cubic Ce-Pt-In compound CePt4In [F-43m, No. 216], +2% biaxial strain parallel to (001), zero out-of-plane strain / HSE (remark: doubtful: the average over energy may be far from the value at the Fermi level itself, and can even change the other way) / DOS within ~0.2 eV of EF: 0.565 states/eV per atom
trigonal Fe-Co compound Fe7Co2 [P-3m1, No. 164], +1.5% (0001) biaxial strain / GGA-PBEsol / DOS within ~0.2 eV of EF: 0.607 states/eV per atom / spin polarization near the Fermi level: 6.62 % / highest spin moment of any atom: 2.566 μ_B / mean biaxial stress (tension positive): 6.299 GPa
tetragonal Y-Ag-Ga compound YAg2Ga2 [I4/mmm, No. 139], at p = 10 GPa / r²SCAN / DOS within ~0.2 eV of EF: 0.460 states/eV per atom
Ge2CuS3 [P-3m1] / GGA-PBEsol / DOS within ~0.2 eV of EF: 0.362 states/eV per atom
monoclinic W-Ta-Ni compound W2Ta3Ni [Cm, No. 8] / r²SCAN+rVV10 / DOS within ~0.2 eV of EF: 0.759 states/eV per atom
Zr2InN MAX phase, +4.5% shear deformation between [0001] and [1-100] / HSE / DOS within ~0.2 eV of EF: 0.337 states/eV per atom / E_strain: 10.42 meV per atom / shear stress: 4.249 GPa
cubic Pt-Al compound Pt7Al [Fm-3m, No. 225], uniaxial [111] strain of +2% / SCAN+rVV10 (remark: doubtful: the average over energy may be far from the value at the Fermi level itself, and can even change the other way) / DOS within ~0.2 eV of EF: 0.999 states/eV per atom
YbNi2Ge2 [I4/mmm], +1.5% uniaxial strain along [001] / GGA-PBEsol / DOS within ~0.2 eV of EF: 0.636 states/eV per atom / E_strain: 1.274 meV per atom / stress along the uniaxial loading direction (positive for tension): 1.551 GPa
cubic Tb-Mn-Au compound TbMn4Au [F-43m, No. 216] / HSE (remark: not the ground state) / DOS within ~0.2 eV of EF: 0.309 states/eV per atom / spin polarization near the Fermi level: -1.86 % / highest spin moment of any atom: 5.807 μ_B
orthorhombic Ag-Cu-Ni-Sn compound AgCu4NiSn2 [Pmm2, No. 25], uniaxial strain ∥ [010]: -3%, transverse dimensions constant / GGA-PBEsol / DOS within ~0.2 eV of EF: 0.330 states/eV per atom / E_strain: 8.424 meV per atom / stress along the uniaxial loading direction (positive for tension): -6.454 GPa
orthorhombic CrTiCl5 (chromium titanium chloride) [Immm, No. 71] / r²SCAN / DOS within ~0.2 eV of EF: 0.443 states/eV per atom / spin polarization near the Fermi level: 100 %
Sc6O [P-31m] / MS1 / DOS within ~0.2 eV of EF: 1.453 states/eV per atom